V_S + 2F defect close to the a-Al2O3/1L-MoS2 interface, 1L-MoS2 side of interface 1, defect-interface separation 1.5 Å by HISS (remark: one site in one model; includes a wider rearrangement of the stack; an unsure charge correction; its depth differs with its charge; not checked against measurements) => energy required to remove 2 F as free atoms, with the charge staying at -2 7.46 eV
V_O + 2F defect close to the a-SiO2/1L-MoS2 interface, z = 1.8 Å into amorphous SiO2, with z = 0 at interface 1 by HISS (remark: one site in one model; not checked against measurements) => energy required to remove 2 F as free atoms, with the charge staying at 0 11.86 eV, binding energy (positive if bound) relative to 2 free F atoms (Fermi level at mid-gap of monolayer MoS2) 11.86 eV, binding energy (positive if bound) relative to 2 free F atoms (Fermi level at the CBM of monolayer MoS2) 11.86 eV